r2SCAN+SOC predicts that tetragonal VPd (space group P4/mmm, no. 123) has a ΔEf of -0.2 eV atom⁻¹.
PET-OMAD-S (machine-learned potential) predicts that orthorhombic BaGa2Se2Te2 (space group Cccm, no. 66) has a ΔEf of -0.9 eV atom⁻¹.
WC gives InNiSn (space group P4/nmm) (remark: doubtful: it includes the strain energy of another functional's geometry) a ΔEf of -0.2 eV atom⁻¹.
WC predicts that TaNb5C3 (space group R3) (remark: doubtful: it includes the strain energy of another functional's geometry) has a ΔEf of -0.6 eV atom⁻¹.
HSE06 predicts that tetragonal YTiHfIr2 (space group I-4m2, no. 119) (remark: doubtful: it includes the strain energy of another functional's geometry) has a ΔEf of -0.9 eV atom⁻¹.
LDA gives As2SSe2 (space group C2/m) a ΔEf of -0.2 eV atom⁻¹.
PET-MAD-S 1.6 (machine-learned potential) predicts that tetragonal CaBeSi2As4 (space group I-4, no. 82) has a ΔEf of -0.3 eV atom⁻¹.
optPBE-vdW predicts that rhombohedral Ba2ScBiO6 (space group R-3, no. 148) has a ΔEf of -2.7 eV atom⁻¹.
r2SCAN+D4 gives monoclinic Rb2TlInO4 (space group P2/m, no. 10) a ΔEf of -1.5 eV atom⁻¹.
r2SCAN predicts that tetragonal ordered Co2NiAl2.5In0.5 (space group I4/mmm, no. 139) has a ΔEf of -0.4 eV atom⁻¹.
rVV10 predicts that monoclinic SbSeCl (space group P2_1/m, no. 11) has a ΔEf of -0.6 eV atom⁻¹.
LDA predicts that orthorhombic CaLaRuNi (space group Amm2, no. 38) has a ΔEf of -0.1 eV atom⁻¹.
optB88-vdW gives trigonal TiMoSi2C4 (space group P3m1, no. 156) a ΔEf of 0.0 eV atom⁻¹.
revTPSS gives cubic MgScIrCu (space group F-43m, no. 216) (remark: doubtful: it includes the strain energy of another functional's geometry) a ΔEf of -0.4 eV atom⁻¹.
TM gives ZrPdAuZn (space group F-43m) (remark: doubtful: it includes the strain energy of another functional's geometry) a ΔEf of -0.5 eV atom⁻¹.
SevenNet-0 (machine-learned potential) gives LiLuSiCO6 (space group R3) a ΔEf of -2.4 eV atom⁻¹.
r2SCAN predicts that VCuSe2 (space group P63mc) has a ΔEf of -0.5 eV atom⁻¹.
r2SCAN predicts that orthorhombic ordered GaAs0.25Sb0.75 (space group Amm2, no. 38) has a ΔEf of -0.3 eV atom⁻¹.
PBEsol predicts that rhombohedral HgMg2S2Se (space group R3m, no. 160) has a ΔEf of -1.0 eV atom⁻¹.
LDA gives SnSb4Se7 (space group P-3m1) (remark: doubtful: it includes the strain energy of another functional's geometry) a ΔEf of -0.3 eV atom⁻¹.
r2SCAN-L predicts that orthorhombic TaTiW6 (space group Cmmm, no. 65) (remark: doubtful: it includes the strain energy of another functional's geometry) has a ΔEf of -0.1 eV atom⁻¹.
MS-B86bl gives tetragonal HfCu4Al3 (space group P4/mmm, no. 123) a ΔEf of -0.3 eV atom⁻¹.
PBEsol+D3(BJ) gives trigonal ordered GaAs0.75Sb0.25 (space group P3m1, no. 156) a ΔEf of -0.2 eV atom⁻¹.
r2SCAN predicts that orthorhombic BaInGa2Ge (space group Imm2, no. 44) has a ΔEf of -0.4 eV atom⁻¹.
r2SCAN+SOC gives tetragonal Ta2NbWGe2Si6 (space group I4mm, no. 107) a ΔEf of -0.3 eV atom⁻¹.
N12 gives Sr2Au (space group Fm-3m) a ΔEf of -0.3 eV atom⁻¹.
r2SCAN predicts that rhombohedral KBiSSe (space group R3m, no. 160) has a ΔEf of -0.9 eV atom⁻¹.
TM gives hexagonal ordered Y2In0.5Al0.5 (space group P-6m2, no. 187) a ΔEf of -0.4 eV atom⁻¹.
r2SCAN predicts that trigonal Ni8Li3Cu (space group P-3m1, no. 164) has a ΔEf of 0.0 eV atom⁻¹.
r2SCAN+D4 gives monoclinic Rb4HCl2Br (space group P2/m, no. 10) a ΔEf of -1.7 eV atom⁻¹.
r2SCAN+rVV10 predicts that orthorhombic Mo2PtNi (space group Pmmm, no. 47) has a ΔEf of -0.1 eV atom⁻¹.
r2SCAN gives monoclinic potassium trifluorostannate(II) (KSnF3) (space group P2_1/m, no. 11) a ΔEf of -2.7 eV atom⁻¹.